Simulation summary

## Cu<sub>3</sub>SbSe<sub>4</sub> (space group Pmn2<sub>1</sub>, orthorhombic), substitutional P impurity at the Se site (site 1 of 3), 1 in every 16 substituted
r²SCAN results
substitution energy: 0.58 eV

## W<sub>2</sub>La<sub>2</sub>O<sub>9</sub> (space group P-1, triclinic), substitutional Ba impurity at the W site (5-fold site), 1 in every 4 substituted
LDA results
remark: doubtful: it includes the strain energy of another functional's geometry
substitution energy: 9.18 eV

## Cu6Zn (space group R-3), Cd substituting for Zn, 1 in 4
PBEsol results
substitution energy: 0.69 eV

## W<sub>2</sub>TaS<sub>6</sub> (space group Cm, monoclinic), substitutional N impurity at the S site (site 1 of 6), 1 in every 30 substituted
rVV10 results
substitution energy: 1.61 eV

## ordered Hf<sub>0.75</sub>Zr<sub>0.25</sub>N (space group P-6m2, hexagonal), substitutional S impurity at the N site (next to 6 Hf), 1 in every 16 substituted
LDA results
remark: doubtful: it includes the strain energy of another functional's geometry
substitution energy: 3.18 eV

## SnSi9 (space group Cm), Ge substituting for Si (site 1 of 5), 1 in 27
PBEsol results
substitution energy: 0.02 eV

## CuNi<sub>5</sub>Ge<sub>2</sub> (space group Pbam, orthorhombic), substitutional Si impurity at the Ge site, 1 in every 8 substituted
r²SCAN results
substitution energy: -0.68 eV

## hexagonal InGaO3 (space group P63/mmc), As substituting for Ga, 1 in 6
HSE06 results
substitution energy: 3.93 eV

## 1T-hafnium disulfide (space group P-3m1, trigonal), substitutional Re impurity at the Hf site, 1 in every 9 substituted
PET-OMat-S (machine-learned potential) results
remark: doubtful: it includes the strain energy of another functional's geometry
substitution energy: 4.71 eV

## Ga<sub>5</sub>CoSr (space group P4/mmm, tetragonal), substitutional Ge impurity at the Ga site (12-fold site), 1 in every 20 substituted
PBEsol results
substitution energy: -0.11 eV

## Ti3WGe4Si4 (space group P2), Nb substituting for Ti (next to 6 Ge, 4 Si, 2 Ti and 2 W), 1 in 6
PET-OMat-S (machine-learned potential) results
substitution energy: 0.26 eV

## SnGe3Si6 (space group I-4m2), B substituting for Si (next to 2 Ge and 2 Si), 1 in 30
HSE06 results
remark: doubtful
substitution energy: 1.16 eV

## MoSn2 (space group I4/mcm), Cd substituting for Sn, 1 in 16
AM05 results
remark: doubtful: it includes the strain energy of another functional's geometry
substitution energy: 1.09 eV

## pentatantalum trisilicide (space group Fmmm, orthorhombic), substitutional Co impurity at the Si site (site 1 of 3), 1 in every 12 substituted
r2SCAN+rVV10 results
remark: doubtful: it includes the strain energy of another functional's geometry
substitution energy: 1.90 eV

## Al<sub>2</sub>Ti (space group Cmmm, orthorhombic), substitutional Sb impurity at the Ti site, 1 in every 12 substituted
PBEsol results
substitution energy: 2.53 eV

## Hf<sub>3</sub>Ge<sub>2</sub> (space group P4/mbm, tetragonal), substitutional Mg impurity at the Ge site, 1 in every 12 substituted
PBEsol results
substitution energy: 2.90 eV